Calculated properties

- (112̄0) AuBi₃Ga₂ surface (space group P6/mmm), d_slab = 10.9 Å: PBE+D3(BJ) (remark: doubtful) density of states within about 0.2 eV of the Fermi level 0.383 states/eV per atom
- NbMo2 (space group Fmmm), (010) surface, 4.5 Å film: r2SCAN density of states within about 0.2 eV of the Fermi level 0.992 states/eV per atom
- S₄SnTi (space group P2/m), 2D slab, 2-layer-thick film: vdW-DF-cx (remark: doubtful) density of states within about 0.2 eV of the Fermi level 0.190 states/eV per atom
- HfTa₃ (space group Cmmm): WC density of states within about 0.2 eV of the Fermi level 1.473 states/eV per atom
- (112̄0) LaNi₂Si surface (space group R3̄m), d_slab = 8.0 Å: PBEsol density of states within about 0.2 eV of the Fermi level 0.815 states/eV per atom
- SiC (space group P63/mmc), (10-10) surface, 5.0 Å film: PBE (remark: doubtful) density of states within about 0.2 eV of the Fermi level 0.152 states/eV per atom
- Mo3ReS8 (space group Pm), sheet, 1 layer: PBE+D3(BJ) density of states within about 0.2 eV of the Fermi level 0.435 states/eV per atom
- (001) AuNi surface (space group C2/m), d_slab = 4.3 Å: vdW-DF-C09 density of states within about 0.2 eV of the Fermi level 1.532 states/eV per atom, spin polarisation near the Fermi level -71.61 %, largest spin moment on one atom 0.556 μB